* (101)-oriented Y<sub>2</sub>AlGe<sub>3</sub> surface (space group No. 62), top layer Y, then Y and Ge: DFT (r2SCAN) surface energy σ 0.9 J/m2
* rhombohedral LaAlO<sub>3</sub>, Sr-Mg pair (Sr<sub>La</sub>–Mg<sub>Al</sub>): hybrid DFT (HSE06) binding energy (energy released on pairing) for neutral pair from neutral constituents 0.47 eV
* Y4Al2O9 (space group P21/c), N on O's site, site 4e at 0.11 0.74 0.54: hybrid DFT (HSE06) (remark: further charges may be stable) (3+/2+) level relative to the valence band maximum 1.01 eV, (3+/2+) level's depth below the conduction band minimum 5.12 eV, (2+/1+) level relative to the valence band maximum 1.96 eV, (2+/1+) level's depth below the conduction band minimum 4.17 eV, (1+/0) level relative to the valence band maximum 2.27 eV, (1+/0) level's depth below the conduction band minimum 3.86 eV
* α-quartz SiO<sub>2</sub>, interstitial C diffusion, net charge 0: hybrid DFT (HSE06) (remark: The r2SCAN search in 72 sites also met a path whose top is at only about 2.5 eV; The lowest form's or the saddle's largest moves, in the smaller cell and then in HSE06, add up to over 0.8 Å, so HSE06's value is less sure; In earlier runs, with structures that HSE06 relaxed itself, its barrier was 3.09 eV, so r2SCAN's may not suit this or the later methods; this method missed its lab check) 3D migration barrier 3.45 eV
* FeNb2VSe10 (space group Pm): r2SCAN+rVV10 exfoliation energy (E<sub>exf</sub>) 24.5 meV/Å^2, exfoliation energy E<sub>exf</sub> 64 meV atom⁻¹, monolayer density of states at the Fermi level 0.31 per eV per atom, vacuum level shift ΔE<sub>vac</sub> across the layer 0.06 eV, geometric thickness of one layer (without vdW radii) 7.56 Å
* wurtzite AlN (space group No. 186), W substitutional on Al: hybrid DFT (HSE06) (remark: further charges may be stable) zero-phonon line energy E<sub>ZPL</sub> for capture of an electron by the defect with charge +2 3.42 eV, E<sub>rel</sub> (e⁻ capture at q = +2) 0.81 eV, average phonon energy ⟨ħω⟩ for electron trapping at a defect of charge +2 98 meV, HR factor S, lower limit (e⁻ capture, charge state +2) 8.3, classical energy barrier to non-radiative electron capture by the defect in charge state +2 2.09 eV, photoluminescence peak energy for radiative recombination of a conduction-band electron with the defect in charge state +2 2.61 eV
* ordered Cd<sub>0.5</sub>Zn<sub>0.5</sub>Se (space group No. 122), Al substitutional on Zn, in the growth that favours it most: r2SCAN+rVV10 with HSE06 band edges energy of defect formation with the Fermi level at the gap centre -0.50 eV
* InAlN2 (space group I-42d), N on Al's site: r2SCAN with HSE06 band edges no. of unpaired e⁻ (charge +2) 0.00, no. of unpaired e⁻ (charge +1) 1, no. of unpaired e⁻ (charge 0) 0.00
* AgTiO(AsO4) (space group C2/c), (11-1) surface, ending in Ag over O and, on the other side, ending in O over Ti: DFT (r2SCAN) mean surface energy γ 0.72 J/m2, energy of occupied surface states above the valence band maximum 0.52 eV, tensile surface stress averaged over both faces and all in-plane directions 0.5 N/m
* wurtzite ZnO, Sn-Li pair (Sn<sub>Zn</sub>–Li<sub>Zn</sub>): hybrid DFT (HSE06) (remark: a level of Li_Zn(0) may be missing; Li_Zn probably holds its hole too weakly here) binding energy (energy released on pairing) for Fermi level at the valence band maximum 0.97 eV, binding energy (energy released on pairing) for neutral pair from neutral constituents 3.29 eV
* MgPd5P (space group P4/mmm), dilute Cu solute: DFT (r2SCAN) (remark: it replaces Pd) dissolution enthalpy under solute-saturated conditions -0.12 eV, relaxation volume ΔV<sub>rel</sub> -2.9 Å³ per solute atom
* cubic BaF<sub>2</sub>, S substitutional on F: hybrid DFT (HSE06) (remark: further charges may be stable) (3+/2+) level relative to the valence band maximum 2.55 eV, (3+/2+) level's depth below the conduction band minimum 6.21 eV, (2+/1+) level relative to the valence band maximum 2.74 eV, (2+/1+) level's depth below the conduction band minimum 6.03 eV, (1+/0) level relative to the valence band maximum 3.66 eV, (1+/0) level's depth below the conduction band minimum 5.11 eV
* orthorhombic MgGeN<sub>2</sub>, Al substitutional on Ge: r2SCAN with HSE06 band edges (remark: further charges may be stable) zero-phonon line energy E<sub>ZPL</sub> for capture of an electron by the defect with charge 0 3.21 eV, E<sub>rel</sub> (e⁻ capture at q = 0) 0.55 eV, average phonon energy ⟨ħω⟩ for electron trapping at a defect of charge 0 70 meV, HR factor S, lower limit (e⁻ capture, charge state 0) 7.9, classical energy barrier to non-radiative electron capture by the defect in charge state 0 3.19 eV, photoluminescence peak energy for radiative recombination of a conduction-band electron with the defect in charge state 0 2.66 eV
* (110)-oriented Sr<sub>3</sub>Sn<sub>2</sub>O<sub>7</sub> surface (space group No. 139), top layer half a plane of O, then Sr<sub>3</sub>Sn<sub>2</sub>O<sub>3</sub>, from the bulk band edges: DFT (r2SCAN) conduction band minimum below the vacuum level 3.4 eV
* BaS<sub>2</sub> (space group No. 15), H interstitial: r2SCAN+rVV10 with HSE06 band edges (1+/0) level relative to the valence band maximum 1.40 eV, (1+/0) level's depth below the conduction band minimum 1.31 eV, (0/1-) level relative to the valence band maximum 1.45 eV, (0/1-) level's depth below the conduction band minimum 1.25 eV
* (11-1)-oriented Na<sub>2</sub>PdF<sub>4</sub> surface (space group No. 14), top layer F, then F and F, from the bulk band edges: DFT (r2SCAN) conduction band minimum below the vacuum level 4.1 eV